DFT results

crystal & space group & method & calculated VBM–CBM gap [eV] \\
\hline
6H-Ba3O9Ru2Y & - & HSE06 & 1.61 \\
AsNb2S10 & P2_12_12 & HSE06 & 1.81 \\